Pt11CuGe24 in P2/m, No. 10 / r2SCAN / heat of formation: -0.28 eV atom⁻¹
anti-Ruddlesden–Popper Ca4Bi2O / r2SCAN+rVV10 / modulus of rigidity: 35 GPa / E: 85 GPa
SrRhSb in P2_1/c, No. 14 / r2SCAN / incompressibility: 54 GPa
SbAsTe3 in Pnma / r2SCAN+D4 / heat of formation: -0.04 eV atom⁻¹